First-principles data

Crystal & Space group & System & Theory & Remark & Result \\
\hline
IGZO & P2/m, #10 & Zn-site Al paired with an O self-interstitial ($\mathrm{Al_{Zn}}$–$\mathrm{O_{i}}$), cation-ordered cell, M = 1 μB at charge 0, M = 0 μB at charge -1 & r²SCAN & one charge is never the lowest (negative U); such values missed their lab check & relaxation energy (charge 0, from the geometry of charge -1) 0.92 eV; Huang Rhys factor (charge 0, from the geometry of charge -1) 33; effective phonon energy (charge 0, along the 0/-1 configuration coordinate) 23 meV; relaxation energy (charge -1, from the geometry of charge 0) 1.40 eV; Huang Rhys factor (charge -1, from the geometry of charge 0) 51; effective phonon energy (charge -1, along the 0/-1 configuration coordinate) 24 meV \\
dmap adsorbed on Al/Cu-terminated θ-CuAl2(101) & - & dmap: 1-dimethylamino-2-propoxide & r2SCAN+rVV10//rev-vdW-DF2 & the same calculation in rev-vdW-DF2 missed its lab check & formation energy (against CH4(g), H2O(g), NH3(g) and H2(g)) 2.83 eV \\
Ni diffusion along the (10-12)[1-210] symmetric tilt grain boundary in hcp Ru & - & - & RPBE & the same calculation in r2SCAN missed its lab check & segregation energy from its most stable site in bulk Ru (negative if bound) -0.48 eV \\
bilayer of BiTeBr (Te-Bi-Br from the bottom) in AbC BcA stacking & - & stacking sequence read from the bottom up, capital letters denote anions & HSE06 on r2SCAN+rVV10 geometries & not checked against measurements & theoretical band gap 1.5 eV \\
additional O atom in a-Ti$_{42}$Si$_8$N$_{50}$ & - & averaged over cells, tunneling neglected & r2SCAN + harmonic transition-state theory & not checked against measurements; the glass itself settled at a site, which makes this unsure; a saddle's energy may be too low, if the glass itself settled; a most stable site has a host atom moved to another place, and a lower one may have been missed; for H in metallic glasses such barriers are mostly above the measured ones; a learned potential made the glass; may be off by several orders of magnitude & log10 of the diffusivity in m²/s (25 °C) -60.2; log10 of the diffusivity in m²/s (100 °C) -49.4; log10 of the diffusivity in m²/s (400 °C) -30.3 \\
gaseous H2S & - & name: hydrogen sulfide & binary-encounter-Bethe (BEB) theory on G0W0 levels//ωB97X-D3(BJ) & not checked against measurements & electron energy at the peak of the ionization cross section 62 eV \\
ordered Mg$_{0.5}$Zn$_{0.5}$Se & P-4m2, #115 & Zn-site As (AsZn), atomically ordered alloy, growth limit most favourable to defect formation, arsenic and zinc chemical potentials of 0 and -1.43 eV, respectively, measured from the elements & r2SCAN+rVV10 with HSE06 band edges & an unsure finite-size correction; not checked against measurements & formation energy with Fermi level at valence band top (charge -3) 10.74 eV \\
missing oxygen atom in amorphous Ga-Zn oxide with an Ga-to-Zn atomic ratio of 1:5 & - & 150-atom supercell, sample 1 & DD-PBE0 + transition-state theory with r2SCAN prefactors & a learned potential made the glass; not checked against measurements & log10 of the diffusivity's Arrhenius prefactor in cm²/s (charge +2, 100 to 400 °C) -1.4 \\
am-Ga$_2$O$_3$ & - & O atom (bonded to 3 Ga; 3.00 Å from the defect) at interstitial H (charge -1; as H on metal; nearest metals Ga at 1.5 Å, Ga at 2.5 Å, Ga at 2.8 Å, Ga at 3.2 Å and Ga at 3.4 Å) & LAK on r2SCAN geometries & such values missed their lab check; a learned potential made the glass; usually not the lowest form at this charge & quadrupole coupling C_Q of ¹⁷O 3.14 MHz \\
SiI$_3$ on the Mo/Si-terminated (110) surface of tetragonal MoSi$_2$ & - & - & rev-vdW-DF2 & - & net Bader charge on the adsorbate -0.50 e; work function change on adsorption (one adsorbate per 1.25 nm²) 0.39 eV; highest harmonic wavenumber of the adsorbate 372 cm-1 \\
In-Ga-O in the amorphous phase (In:Ga at. ratio 2:1) & - & Ga atom (bonded to 5 O; 1.98 Å from the defect) at an O vacancy (charge +2; the missing O was bonded to 2 In and 1 Ga; nearest metals Ga at 2.0 Å, In at 2.2 Å, In at 2.6 Å, In at 3.0 Å and Ga at 3.4 Å) & LAK on r2SCAN geometries & such values missed their lab check; a learned potential made the glass & quadrupole coupling C_Q of ⁷¹Ga -21.7 MHz \\
reaction of SiHCl$_2$F with HF to form SiHClF$_2$ and HCl in the gas phase & - & - & ωB97M-V//ωB97X-D3(BJ) & - & reaction enthalpy at 298 K -54.0 kJ/mol; Gibbs energy of reaction at 100 °C and 1 bar -54.5 kJ/mol; Gibbs energy of reaction at 200 °C and 1 bar -54.5 kJ/mol; Gibbs energy of reaction at 300 °C and 1 bar -54.5 kJ/mol; Gibbs energy of reaction at 400 °C and 1 bar -54.5 kJ/mol \\